DFT results

multilayer MoS$_{2}$ with 4 layers in an AbA–CaC–BcB–CbC arrangement, stacking listed bottom to top, anions in uppercase / optB86b-vdW (remark: not checked against measurements) / interlayer spacing between layers 1 and 2 from the bottom (nearest atomic planes) 3.037 Å / interlayer spacing between layers 2 and 3 from the bottom (nearest atomic planes) 3.036 Å / interlayer spacing between layers 3 and 4 from the bottom (nearest atomic planes) 3.059 Å
van der Waals stack of 5 WS$_{2}$ sheets in the order AbA, BaB, AcA, BaB, AbA, stacking listed bottom to top, anions in uppercase / DFT-LDA (remark: not checked against measurements) / interlayer spacing between layers 1 and 2 from the bottom (nearest atomic planes) 2.949 Å / interlayer spacing between layers 2 and 3 from the bottom (nearest atomic planes) 2.942 Å / interlayer spacing between layers 3 and 4 from the bottom (nearest atomic planes) 2.942 Å / interlayer spacing between layers 4 and 5 from the bottom (nearest atomic planes) 2.949 Å